compound; space group; case; theory; remark; result
V₃Ru; Fm3̄m, cubic; (110) slab, 10.4 Å film; r²SCAN; -; "mean distance to the nearest neighbour 2.519 Å; distance between the film's outermost nuclei 8.468 Å; shortest distance between two atoms 2.488 Å"
Y₂ZrIr₃; P6₃/mmc, hexagonal; (101̄0) slab, 9.8 Å film; r²SCAN; -; "mean distance to the nearest neighbour 2.741 Å; distance between the film's outermost nuclei 8.306 Å; shortest distance between two atoms 2.534 Å"
NbV₅W₄; P4/mmm, tetragonal; (101) slab, 12.0 Å film; r²SCAN; -; "mean distance to the nearest neighbour 2.581 Å; distance between the film's outermost nuclei 11.21 Å; shortest distance between two atoms 2.490 Å"
La₅Au; P4/mmm, tetragonal; (110) slab, 5.3 Å film; r²SCAN; -; "mean distance to the nearest neighbour 3.263 Å; distance between the film's outermost nuclei 2.874 Å; shortest distance between two atoms 3.038 Å"
RbUAuTe3; Cmcm; (110) surface, 8.3 Å film; GGA-PBEsol; -; "mean distance to the nearest neighbour 2.882 Å; distance between the film's outermost nuclei 7.207 Å; shortest distance between two atoms 2.629 Å"
Th2Al2C3; Pnnm; (010) surface, 17.3 Å film; r²SCAN; -; "mean distance to the nearest neighbour 2.161 Å; distance between the film's outermost nuclei 15.13 Å; shortest distance between two atoms 1.938 Å"
low cristobalite (silicon dioxide); -; (001) slab, 8.8 Å film; HSE06; -; "mean distance to the nearest neighbour 1.578 Å; distance between the film's outermost nuclei 8.025 Å; shortest distance between two atoms 1.509 Å"
Pd₇Cu₅; C2/m, monoclinic; (100) slab, 7.2 Å film; r²SCAN; doubtful: the cells may differ in a second way, such as a distortion that only some of them made, so their differences needn't come from the stated change; "mean distance to the nearest neighbour 2.561 Å; distance between the film's outermost nuclei 5.597 Å; shortest distance between two atoms 2.506 Å"
PtB; -; (11-20) film, about 9 Å thick, with Ni for the outermost Pt; GGA-PBEsol; -; "mean distance to the nearest neighbour 1.931 Å; height between the outermost atoms 7.096 Å; distance from a replaced site to the nearest atom of the rest of the film 1.948 Å"
YScN₂; R3̄m, rhombohedral; (101̄0) slab, 6.7 Å film; r²SCAN; -; "mean distance to the nearest neighbour 2.088 Å; distance between the film's outermost nuclei 5.670 Å; shortest distance between two atoms 1.928 Å"
BaCuBiTe₃; P2₁/m, monoclinic; (010) slab, 8.8 Å film; HSE06; -; "mean distance to the nearest neighbour 2.864 Å; distance between the film's outermost nuclei 7.554 Å; shortest distance between two atoms 2.576 Å"
SrSbS₂I; P2₁/m, monoclinic; (010) slab, 15.7 Å film; GGA-PBEsol; -; "mean distance to the nearest neighbour 2.697 Å; distance between the film's outermost nuclei 13.88 Å; shortest distance between two atoms 2.399 Å"
HfPd3; -; (0001) film, about 12 Å thick, with Ag for the outermost Pd; GGA-PBEsol; -; "mean distance to the nearest neighbour 2.736 Å; height between the outermost atoms 9.753 Å; distance from a replaced site to the nearest atom of the rest of the film 2.831 Å"
quaternary Heusler MnRhCoSn; -; (110) slab, 6.4 Å film; GGA-PBEsol; -; "mean distance to the nearest neighbour 2.522 Å; distance between the film's outermost nuclei 4.734 Å; shortest distance between two atoms 2.401 Å"
TiPtPdAu; I-4m2; (100) surface, 3.9 Å film; r²SCAN; -; "mean distance to the nearest neighbour 2.572 Å; distance between the film's outermost nuclei 2.881 Å; shortest distance between two atoms 2.441 Å"
TaPd2; I4/mmm; (001) surface, 4.2 Å film; r²SCAN; -; "mean distance to the nearest neighbour 2.769 Å; distance between the film's outermost nuclei 2.855 Å; shortest distance between two atoms 2.769 Å"